V12CrGa3 [Pmmm]
functional: r²SCAN with spin–orbit coupling
orbital magnetic moment of chromium with spins along the b axis: -0.014 Bohr magnetons

MnZn3Se4 [P-43m]
functional: r²SCAN with spin–orbit coupling
orbital magnetic moment of manganese with spins along c: 0.020 Bohr magnetons
orbital magnetic moment of selenium with spins along c: 0.003 Bohr magnetons
orbital moment μ_L of Mn for spins parallel to the a axis: 0.019 Bohr magnetons
orbital moment μ_L of Se for spins parallel to the a axis: 0.003 Bohr magnetons

Sn4RhMn [I422]
functional: r²SCAN with spin–orbit coupling
orbital magnetic moment of manganese with spins along c: 0.024 Bohr magnetons
orbital magnetic moment of rhodium with spins along c: 0.029 Bohr magnetons
orbital moment μ_L of Mn for spins parallel to the a axis: 0.021 Bohr magnetons
orbital moment μ_L of Rh for spins parallel to the a axis: 0.036 Bohr magnetons

SnCo2Sc2 [Immm]
functional: r²SCAN with spin–orbit coupling
orbital magnetic moment of scandium with spins along the b axis: -0.012 Bohr magnetons
orbital magnetic moment of tin with spins along the b axis: 0.002 Bohr magnetons

Cr2Ti3Si3 [P63/mcm]
functional: r²SCAN with spin–orbit coupling
orbital magnetic moment of chromium with spins along c: -0.001 Bohr magnetons
orbital moment μ_L of Cr for spins parallel to the a axis: -0.004 Bohr magnetons

Mn5NbSc2B2 [P4/mbm]
functional: r²SCAN with spin–orbit coupling
orbital magnetic moment of scandium with spins along c: 0.003 Bohr magnetons
orbital moment μ_L of Sc for spins parallel to the a axis: 0.001 Bohr magnetons

Pt4Pd4Ir [I4/mmm]
functional: r²SCAN with spin–orbit coupling
orbital magnetic moment of iridium with spins along c: 0.245 Bohr magnetons
orbital magnetic moment of palladium with spins along c: 0.006 Bohr magnetons
orbital magnetic moment of platinum with spins along c: 0.120 Bohr magnetons
orbital moment μ_L of Ir for spins parallel to the a axis: 0.162 Bohr magnetons
orbital moment μ_L of Pd for spins parallel to the a axis: 0.015 Bohr magnetons
orbital moment μ_L of Pt for spins parallel to the a axis: 0.118 Bohr magnetons

MnW4Nb5 [P4/mmm]
functional: r²SCAN with spin–orbit coupling
orbital moment μ_L of Mn for spins parallel to the a axis: 0.020 Bohr magnetons

Fe2Pt9In [P4/mmm]
functional: r²SCAN with spin–orbit coupling
orbital magnetic moment of iron with spins along c: 0.061 Bohr magnetons
orbital moment μ_L of Fe for spins parallel to the a axis: 0.056 Bohr magnetons

Al2CrV6 [P-3m1]
functional: r²SCAN with spin–orbit coupling
Cr orbital moment for magnetization along [0.50 1 0.10]: -0.007 Bohr magnetons
orbital moment μ_L of Cr for spins parallel to the a axis: -0.010 Bohr magnetons

Mn2YGe2 [I4/mmm]
functional: r²SCAN with spin–orbit coupling
orbital magnetic moment of manganese with spins along c: 0.011 Bohr magnetons
orbital moment μ_L of Mn for spins parallel to the a axis: 0.014 Bohr magnetons

Ga2Rh4CrSc [P4/mmm]
functional: r²SCAN with spin–orbit coupling
orbital moment μ_L of Cr for spins parallel to the a axis: 0.015 Bohr magnetons
orbital magnetic moment of chromium with spins along c: 0.021 Bohr magnetons